Calculated properties

r2SCAN shifted to the HSE06 gap gives Mg6Sn2Si [Immm] a refractive index along the a axis at 589 nm of 5.48, a refractive index n along [010] at λ = 589 nm of 5.52 and a n (E ∥ c, λ = 589 nm) of 5.55.